Simulation summary

compound, space group, system, theory, remark, result
clean GaAs(110) surface, -, "C atom (in CH3O; bonded to 3 H and O) of the adsorbed product of the step MeOH → OMe* + H* (MeOH dissociates at a bond to H), adsorbate coverage of 0.74 per nm²", PBEsol ΔSCF on r2SCAN+rVV10 geometries, "its lab check passed, but had no case like this; the product may have lower forms", "E_B(C 1s) (adsorbate-free surface E_vac = 0, calibrated to one experimental line) 290.37 eV"
single Ni adatom at an A step (with a square microfacet) of Mg(0001), -, -, r2SCAN+rVV10, "this method missed its lab check on barriers; the adatom is metastable, as it's lower once it enters or rearranges the surface; it may sink or react before it hops", "upper-terrace surface diffusion activation energy, hop mechanism 0.120 eV; hopping activation energy along the base of the step 0.766 eV; downhill hopping barrier across the step, from the upper edge 0.694 eV; ESB for a descending hop (descent transition state relative to terrace transition state) 0.475 eV; step-descent barrier by exchange, from the upper step edge 0.001 eV; ESB for descent by exchange (descent transition state relative to terrace transition state) -0.219 eV"
isolated Na adatom on a 1T-SnS2 monolayer, -, -, PBEsol, the same calculation in r2SCAN+rVV10 missed its lab check on metal adatoms, "E_ad, free-atom reference (negative for exothermic adsorption) -2.454 eV"
"amorphous multicomponent oxide with In, Ga and Zn cations in a mole ratio of 5:1:3", -, "O atom (bonded to 2 In and 2 Zn; 3.28 Å from the defect) at an O vacancy (charge 0; the missing O was bonded to 1 In, 1 Ga and 1 Zn; nearest metals Ga at 1.4 Å, Zn at 1.6 Å, In at 2.1 Å, Zn at 3.3 Å and Zn at 3.4 Å)", r2SCAN, such values missed their lab check; a learned potential made the glass, ¹⁷O C_Q -1.19 MHz; EFG asymmetry parameter η 0.16
formation of Ir(CH2CHCH2)(CO)2* and CO* from Ir(CH2CHCH2)(CO)3* on iridium (111) precovered with CH2CHCH2 at an areal density of 3.1 × 10¹⁴ cm⁻², -, 1.61 nm² surface supercell, RPBE//rev-vdW-DF2, "a bond is so stretched that an adsorbate may be little more than its pieces; a ligand is bound by another atom than usual; the reactant is unbound in this method, so this means little", "intrinsic activation energy of the surface step, from the adsorbed reactant 0.33 eV"
cyclo[C(CH2)CHCHCHCH] on the Al-terminated (110) surface of D0₂₃ ZrAl3, -, -, rev-vdW-DF2, this method missed its lab check, E_ads (negative if bound) -1.98 eV; formation energy relative to CH4(g) and H2(g) 5.86 eV
Rh, "Fm-3m, cubic", "C-N interstitial pair, supercell, N_sites = 108", r2SCAN, not checked against measurements, maximum binding energy among the configurations examined (attraction positive) -0.026 eV
surface reaction POF3_ads → PF2O_ads + F_ads on single-crystal Pt(111), -, -, RPBE//rev-vdW-DF2, the saddle is mainly another motion than the bond's breaking, saddle-point energy with respect to the gaseous reactant 1.36 eV
CH2NH2* → CHNH2* + H* on the Ni/Si-terminated NiSi(010) surface (lattice parameters b < a < c), -, -, harmonic transition-state theory on optB88-vdW//rev-vdW-DF2, the same calculation in rev-vdW-DF2 missed its lab check on barriers, "log10(k_f/s⁻¹) at 200 °C 0.5; log10(k_f/s⁻¹) at 300 °C 2.9; log10(k_f/s⁻¹) at 400 °C 4.6; log10 of the reverse rate constant in s⁻¹ at 300 °C, per site at unit coverages 4.5"
a-InGaO (In:Ga = 3:1), -, "In atom (with a share of the trapped electrons; neighbours O at 2.13, 2.20, 2.21, 2.25 and 2.33 Å; nearest metal In at 3.02 Å; 2.36 Å from the defect) at an O vacancy holding one H (charge -1; as H on metal; the missing O was bonded to 4 In; nearest metals In at 1.7 Å, In at 2.3 Å, In at 2.4 Å, In at 2.7 Å and In at 3.2 Å)", r2SCAN, "such values missed their lab check, which had only other elements; a learned potential made the glass; it may ionize in a larger cell; metals trap two of the electrons, and in HSE06 such forms are almost never as stable as charge +1", ¹¹⁵In NQCC (C_Q) 123 MHz; EFG asymmetry parameter η 0.53
diamond cubic Si, -, "Au_Si–In_Si center, charge 0, spin 1, about C3v symmetry, nucleus: Si with 4 Si at 2.34 to 2.36 Å, 3.93 Å from the atom with the most spin, mean of 6 alike", HSE06, the ground state is unsure, ∫(ρ↑ − ρ↓) dV over the atom's Voronoi cell 0.034 electrons; l = 0 projected spin population in the atom's PAW sphere 0.001 electrons; p-orbital spin population in the atom's PAW sphere 0.010 electrons; d contribution to the site's PAW-sphere spin magnetisation 0.003 electrons
bixbyite Y2O3, -, "Al_Y–Si_Y center, charge +1, C1 symmetry, atom: the defect's Si, with 4 O as neighbours", r2SCAN, -, on-site force constant along the stiffest axis (all other atoms fixed) 40.3 eV/Å²; middle eigenvalue of the on-site force-constant matrix with all other atoms held fixed 33.6 eV/Å²; on-site force constant along the softest direction (all other atoms fixed) 32.3 eV/Å²
"amorphous multicomponent oxide with In, Ga and Zn cations in a mole ratio of 2:1:2", -, "Ga atom (bonded to 4 O at 1.83 to 1.91 Å), non-defective cell, melt-quench realization 6", r2SCAN, such values missed their lab check; a learned potential made the glass, gallium-71 quadrupolar coupling C_Q -14.1 MHz; EFG asymmetry parameter η 0.81
unsupported 3-cation-layer (111) slab cleaved from ferroelectric o-HfO2 (Pca21), -, "polar axis along c, 4 O per surface replaced by 2 F each, per 45 Å² cell", HSE06 on r2SCAN+rVV10 geometries, not checked against measurements; it may have no barrier to the lower form; only metastable; the k-mesh can miss a band edge, ionisation potential at the positive polar surface 10.43 eV; IP on the negative side of the polarization 11.13 eV; EA of the positively polarized surface 4.00 eV; electron affinity of the negative polar surface 4.71 eV; computed band gap E_g (counting any surface states) 6.4 eV
F_O in amorphous Ga-Zn oxide (Ga:Zn = 1:2), -, "parent site O, CN = 3: Ga (1.82 Å), Zn (1.92 Å), Zn (1.99 Å)", HSE06 (relaxed in HSE06), a learned potential made the glass; not checked against measurements; one site in one model, "Fermi level, counted upwards from the conduction band minimum, at which the ion takes two electrons and parts into a neutral O vacancy and a distant ion (charge +1) 0.26 eV"
Al(111) (clean surface), -, "ordered monolayer of the carboxylic acid C13H23F3O2 (R-COOH → RCOO* + ½ H2, R = 12,12,12-trifluorododecyl), Γ = 4.84 molecules nm⁻², 1/cell", rev-vdW-DF2, this kind of calculation missed its lab check, "monolayer thickness (top atom of the uncoated surface to top atom of the molecules, excluding H) 16.7 Å"